Calculated properties

r2SCAN+D3(BJ) predicts that Bi4Te3SeS2 in Cm, No. 8 has a hole mass (harmonic mean over directions) of 0.215 m_e and an energy of mixing from Bi2Te2S and Bi2Se2S in the C2/m structure of 3.439 meV/atom.